First-principles data

Task: estimate the MACE-MPA-0 (machine-learned potential) result for MgCu2SiTe3S [Pc].
Answer: bulk modulus 50 GPa

Task: estimate the SG4 result for Sr₂ZrTaO₆ [Fm3̄m, #225].
Answer: bulk modulus 179 GPa